DFT results

| crystal | method | remark | result |
|---|---|---|---|
| Ta on Mo's site beside O on S's site in free-standing monolayer 2H-MoS2 | r2SCAN+rVV10 | not checked against measurements | formation energy when neutral (from bcc Ta, O2 gas, bcc Mo and α-S) -2.06 eV |
| Pt substitutional at the W site of freestanding single-layer 2H-WSe$_{2}$ | rev-vdW-DF2 | not checked against measurements | formation energy when neutral (from fcc Pt and bcc W) 3.56 eV |
| Pb substitutional at the W site of freestanding single-layer 2H-WS$_{2}$ | rev-vdW-DF2 | the same atoms are lower as another defect; not checked against measurements | formation energy when neutral (from fcc Pb and bcc W) 6.80 eV |
| Au substitutional at the Te site of freestanding single-layer 2H-MoTe$_{2}$ | DFT-HSE06 | not checked against measurements | formation energy when neutral (from fcc Au and solid Te) 2.41 eV |